DFT results

Compound & Case & Theory & Remark & Free-surface segregation energy from a substitutional site in bulk Cu (negative if bound) (solute on the graphene fracture surface) [eV] \\
\hline
Pd at the coincidence interface of Cu(111) with two sheets of graphene & area per solute 0.66 nm², commensurate at 12:13 surface cells, twist angle of 16.1°, in-plane strains of -1.5% and -1.5% in the graphene & r²SCAN+rVV10 & not checked against measurements; an idealized interface, with no sites tried inside the graphene & 3.30 \\